Simulation summary

hydrolytic cleavage of the Si–N bond in water, aided by H<sub>3</sub>PO<sub>4</sub>, at a Si(OH)-NH vertex of the otherwise H-capped Si<sub>4</sub>(NH)<sub>6</sub> cage used to model silicon nitride, 3 further explicit waters, etchant at 1 mol/L, associative path; ωB97M-V/C-PCM//B3LYP-D4 (remark: this method missed its lab check; in ωB97M-V/SMD it lies below a neighboring minimum, so is no barrier from that side); Gibbs free energy of TS6 (Si-N bond cleavage) relative to the separated reactants at 25 °C -7.5 kJ/mol